Simulation summary

## tetragonal PtNiCu₂ (I4̄m2, No. 119), Co at the Cu position (Co_Cu) (site 1 of 2), doped with 6.25% cobalt
DFT-PBEsol results
remark: doubtful
net spin moment of the cell: 4.77 μB

## trigonal BaIrAlO₆ (P312, No. 149), (112̄0)-oriented surface, 10.1 Å thick film
HSEsol results
electron affinity: 5.68 eV

## Sc3Bi2Se (C2/m), Mo substituting for Bi (site 2 of 3), 1 in 12
DFT-PBEsol results
substitution energy: 2.75 eV

## orthorhombic Pt₂GeSn (Pmmn, No. 59)
optB88-vdW results
volume: 19.7 Å³ per atom

## trigonal Ta₂W (P3̄m1, No. 164), (0001)-oriented surface, 8.5 Å thick film
r²SCAN+SOC results
surface energy: 3.04 J/m²

## Ge15Si (Cm), neutral Si-on-Ge antisite (site 14 of 15), 64-atom cell
GFN1-xTB (tight binding) results
calculated gap between filled and empty levels: 0.000 eV

## Sb2Se2Te (R-3m), Al substituting for Sb, 1 in 26
DFT-PBEsol results
remark: doubtful: it includes the strain energy of another functional's geometry
substitution energy: -0.83 eV

## tetragonal RhNi₃Al₄ (P4/mmm, No. 123), (110)-oriented surface, 4.1 Å thick film
HSEsol results
remark: doubtful: it includes the strain energy of another functional's geometry
surface energy: 2.07 J/m²

## orthorhombic Mg₅In (Amm2, No. 38), (100)-oriented surface, 9.7 Å thick film
TM results
remark: doubtful
density of states within about 0.2 eV of the Fermi level: 0.442 states/eV per atom

## tetragonal Zn₂OS (I4̄2d, No. 122)
DFT-r2SCAN results
lattice constant a: 4.959 Å
lattice constant c: 9.901 Å

## orthorhombic MgZnSnO₄ (Imma, No. 74), neutral Mg-on-Sn antisite (Mg_Sn), periodic cell with 28 atoms
DFT-r2SCAN results
net spin moment of the cell: 2 μB
largest spin moment on one atom: 0.284 μB

## monoclinic Ge₃Te₄ (C2/m, No. 12), (001)-oriented surface, 12.4 Å thick film
DFT-PBEsol results
work function: 4.79 eV